Computed values

KCs2SbBr6 [Fm-3m, no. 225]; the Bethe-Salpeter equation (on r²SCAN's bands); binding energy of the lowest singlet exciton by the Bethe-Salpeter equation: 0.741 eV; height of the first bright exciton above the lowest singlet: 0.000 meV; total oscillator strength of the first bright exciton: 2.08 per nm³; best-polarised oscillator strength of the first bright exciton: 2.1 per nm³; height of the lowest singlet exciton above the lowest triplet: 920.3 meV
Rb2Mg2Cr3O12 [P213]; the Bethe-Salpeter equation (on r²SCAN's bands); binding energy of the lowest singlet exciton by the Bethe-Salpeter equation: 2.614 eV; separation of the lowest singlet from the first that isn't dark: 195 meV
BiPO4 [C2, no. 5], gap: HSE06; the Bethe-Salpeter equation (on r²SCAN's bands); binding energy of the lowest singlet exciton by the Bethe-Salpeter equation: 0.398 eV; height of the first bright exciton above the lowest singlet: 0.000 meV; total oscillator strength of the first bright exciton: 1.94 per nm³; best-polarised oscillator strength of the first bright exciton: 5.8 per nm³
Sn3Sr14As12 [R3, no. 146], gap: HSE06; the Bethe-Salpeter equation (on r²SCAN's bands); binding energy of the lowest singlet exciton by the Bethe-Salpeter equation: 0.146 eV; separation of the lowest singlet from the first that isn't dark: 9 meV; height of the lowest singlet exciton above the lowest triplet: 30.3 meV
CsClF [I4/mmm], gap: HSE06; the Bethe-Salpeter equation (on r²SCAN's bands); binding energy of the lowest singlet exciton by the Bethe-Salpeter equation: 3.132 eV; height of the first bright exciton above the lowest singlet: 1776 meV; height of the lowest singlet exciton above the lowest triplet: 776.5 meV
Cd2SrBrCl5 [P3m1, no. 156]; the Bethe-Salpeter equation (on r²SCAN's bands); binding energy of the lowest singlet exciton by the Bethe-Salpeter equation: 0.345 eV; height of the lowest singlet exciton above the lowest triplet: 230.0 meV
CuAcOS [Cmme, no. 67]; the Bethe-Salpeter equation (on r²SCAN's bands); binding energy of the lowest singlet exciton by the Bethe-Salpeter equation: 0.228 eV; height of the first bright exciton above the lowest singlet: 0.000 meV; separation of the lowest singlet from the first that isn't dark: 0.000 meV
CeSrKSbO6 [R3, no. 146]; the Bethe-Salpeter equation (on r²SCAN's bands); binding energy of the lowest singlet exciton by the Bethe-Salpeter equation: 1.171 eV; height of the first bright exciton above the lowest singlet: 375 meV; total oscillator strength of the first bright exciton: 0.20 per nm³; height of the lowest singlet exciton above the lowest triplet: 10.1 meV